Simulation summary

compound; symmetry; case; functional; surface energy per unit area [J/m^2]
Cu2Mg5Ca(010); Immm, No. 71; 4.1 Å slab; PET-MAD-S 1.6 (machine-learned potential); 0.8